Simulation summary

Calculations on the recoil ejection of Pt from the surface of adsorbate-free Pt(111) (initial kinetic energy 10.52 eV on the highest Pt atom (Pt-Pt bonds to the surface: 9), velocity 25° from the outward normal at a random open azimuth, 0.80 nm² cell, 0 K, one trajectory) with r2SCAN molecular dynamics yield a Pt rise (t = 163.2 fs) of 3.53 angstrom, a Pt rise (t = 206.59 fs) of 4.01 angstrom and a Pt rise (t = 263.84 fs) of 4.50 angstrom.